Computed values

According to optB88-vdW//rev-vdW-DF2, dissociation of adsorbed CN into C* and N* on Ru(101̄1) (remark: not checked against measurements) has a ΔE_rxn (species adsorbed separately) of -0.81 eV.